| Crystal | Symmetry | Theory | Near-Fermi-level density of states (DOS, window half-width ≈ 0.2 eV) [states/eV per atom] |
|---|---|---|---|
| Al3Ti2W | Cmmm, #65 | LAK | 0.636 |